DFT results

Task: estimate the rev-vdW-DF2//r²SCAN+rVV10 result for a neutral Te atom on Si's site in clean Si(001)-2×1, strained by +1.5% in its plane (2.44 nm² cell) (remark: r2SCAN+rVV10 missed its lab check; includes a rearrangement of the surface; its electronic state is in doubt; may include the trapping of the dopant's carrier).
Answer: E(top layer) − E(layer 9) -3.04 eV and E_seg, 9th → 4th layer, under a dimer row (negative if favorable) -1.33 eV